Calculated properties

[GGA-PBE] Sr2AsH (space group P4/mmm), -3% biaxial strain in the (001) plane: lattice strain perpendicular to the (001) planes = 0.664 %
[GGA-PBE] Al2AsP (space group P3m1), +3% biaxial strain in the (10-10) plane: static relative permittivity = 11.5